Simulation summary

crystal	symmetry	case	theory	remark	initial-state As 3d core-level shift ΔEB with respect to the perfect crystal for the atom at 1.5 Å from the defect centre [eV]	initial-state As 3d core-level binding-energy shift relative to the perfect crystal, averaged over 3 atoms 3.4 Å from the defect center [eV]	initial-state As 3d core-level binding-energy shift relative to the perfect crystal, averaged over 3 atoms 4.9 Å from the defect center [eV]
zinc-blende GaAs	F-43m	As on Ga's site next to Se on As's site, charge +1	DFT (r2SCAN)	such values missed their lab check; one k-point can split like atoms by about 0.3 eV	1.18	0.60	0.16